Ta2TiC3 (P-3m1) by PET-OMat-S (machine-learned potential) => formation energy -0.76 eV per atom
NdNiAl3 (Pm-3m) by DFT (PBE) => formation energy -0.44 eV per atom
monoclinic Ir1 Pd1 Pt2 Si4 (Pm, no. 6) by DFT (PBEsol) => formation energy -0.74 eV per atom
cubic Ag2 Ge1 Hg1 (F-43m, no. 216) by PBE+D3(BJ) => formation energy 0.20 eV per atom